Calculations on Au4CuMg2Sn (R-3m, rhombohedral) with PBEsol yield a DOS within ~0.2 eV of EF of 0.282 states/eV per atom. With HSE06, we obtain for BiLaO4(001) surface (C2/c, monoclinic) (d_slab = 10.3 Å) a mean nearest-neighbour (NN) spacing of 2.111 Å, a z_max − z_min of the slab's atomic positions of 9.472 Å and a minimum interatomic distance of 1.995 Å. With HSE06, we obtain for AsBa2MgSb(100) surface (Cmc21, orthorhombic) (d_slab = 9.5 Å) an IP of 3.8 eV. Calculations on a neutral Al vacancy defect (site 3 of 3) in Al3As4Ga (R3m, rhombohedral) (-2% equibiaxial strain in (0001) ∥ cubic {111}, supercell size: 32 atoms, pure elemental reservoirs) with LDA (remark: doubtful: it includes the strain energy of another functional's geometry) yield a defect formation enthalpy ΔHf of 3.9 eV.